Calculated properties

formula  space group  case  functional  density of states N(E) averaged over approximately E$_{F}$ ± 0.4 eV [states/eV per atom]
Y$_{2}$Co$_{4}$GaGe$_{3}$  C222  Al replacing Ge (4-fold site), substituted fraction x = 1/9  LDA  0.807
hexagonal W$_{2}$N$_{3}$  -  -  r²SCAN  0.349